Compound & Functional & Random telegraph noise as log₁₀(RTN/µV) \\
\hline
HfO$_{2}$:Zr (3.25 nm, uncomplexed Zr) on SiO$_{2}$ (1.4 nm) with dipole = +0.4 V & HSE06 trap levels in a Markov noise model with charge-sheet steps & 2.27 \\